Calculated properties

Within r2SCAN, Ti$_6$CN$_2$ (space group P4$_2$/mnm) is found to have a rms displacement at 298 K (Ti, c) of 0.056 Å, a rms displacement at 298 K (Ti, perpendicular to c) of 0.060 Å, a rms displacement at 298 K (C, c) of 0.059 Å, a rms displacement at 298 K (C, perpendicular to c) of 0.065 Å, a rms displacement at 298 K (N, c) of 0.058 Å and a rms displacement at 298 K (N, perpendicular to c) of 0.062 Å.

MgB2O4 (space group Pbcn) was studied in r2SCAN, where its rms displacement at 298 K (O, a) equals 0.092 Å, its rms displacement at 298 K (O, b) equals 0.086 Å and its rms displacement at 298 K (O, c) equals 0.114 Å.